Within revTPSS, cubic Sc2AsSb [Fd-3m, no. 227] (remark: doubtful: it includes the strain energy of another functional's geometry) is found to have an energy relative to the P4/mmm ordering of -48.90 meV per atom. ZrTi2VC4 [C2/m] (-1.2% biaxial strain in the (001) plane) was studied in GFN1-xTB (tight binding), where its E_strain equals 4.233 meV per atom and its direction-averaged in-plane stress σ_ip (positive for tension) equals -6.247 GPa. Within PBEsol, tetragonal GaAu4Mg3 [P4/mmm, no. 123] (remark: without LO-TO splitting) is found to have a top zone-centre optical mode of 278 cm-1. coesite (silica) (-1% (100) biaxial strain) was studied in evGW0@r²SCAN, where its threshold energy for strong absorption (10 per micrometer) equals 10.93 eV, its R(589 nm) equals 4.079 %, its n(589 nm) equals 1.506, its imaginary refractive index (589 nm) equals 0.000, its n(193 nm) equals 1.573 and its imaginary refractive index (193 nm) equals 0.000. Experimentally, unstrained SiO2 (moganite, C2/c) has a refractive index of 1.52 (at 589 nm, mean index). Within MACE-MPA-0 (machine-learned potential), trigonal Sn2CuNi8Ag [P3m1, no. 156] (remark: without LO-TO splitting) is found to have a top zone-centre optical mode of 214 cm-1. rhombohedral SnSi7C2Ge6 [R3m, no. 160] (+1.6% (0001) biaxial strain) was studied in r2SCAN, where its perpendicular strain ε_⊥ along the (0001) normal equals -0.526 %. hexagonal HfSe [P63/mmc, no. 194] was studied in PBEsol, where its mean atomic volume equals 18.7 A^3/atom. tetragonal AuCuRb2C4 [P4/mmm, no. 123] was studied in r2SCAN, where its mean atomic volume equals 25.6 A^3/atom. triclinic C14H12O8S4 [P-1, no. 2] (+3.6% [100] uniaxial strain, lateral dimensions fixed) was studied in r²SCAN+D3(BJ), where its E_strain equals 1.250 meV per atom and its uniaxial stress σ (positive in tension) equals 0.937 GPa. hexagonal Co2Nb [P63/mmc, no. 194] (-1.5% [0001] uniaxial strain, lateral dimensions fixed) was studied in AM05, where its average DOS within approximately ±0.4 eV of the Fermi level equals 1.434 states/eV per atom, its spin polarization ratio near the Fermi energy equals -5.88 % and its maximum local spin moment equals 0.607 μ_B. trigonal MnSrSeO6 [P312, no. 149] was studied in MACE-MPA-0+D3(BJ) (machine-learned potential) (remark: without LO-TO splitting), where its top zone-centre optical mode equals 651 cm-1. Within PBEsol, tetragonal SiGe4C3 [I-42m, no. 121] (+4.5% biaxial strain in (100), no Poisson relaxation) (remark: doubtful: the gap is so narrow that the bands may be crossed or inverted) is found to have a computed minimum direct band gap of 0.139 eV. monoclinic C15H7Cl2N4O2 [P21/c, no. 14] (at a pressure of 1 GPa) was studied in rVV10 (remark: doubtful: the gap is so narrow that the bands may be inverted), where its CBM effective mass equals 0.74 m_0. Within PET-OMat-S (machine-learned potential), trigonal PbV6Ta4Si [P-3m1, no. 164] is found to have a mean atomic volume of 15.7 A^3/atom. monoclinic C8H18N2O4 [C2/m, no. 12] was studied in GLLB-SC (remark: doubtful), where its CBM effective mass equals 3.00 m_0. Within r2SCAN, orthorhombic CuAg2Li3 [Amm2, no. 38] is found to have an average DOS within approximately ±0.2 eV of the Fermi level of 0.295 states/eV per atom.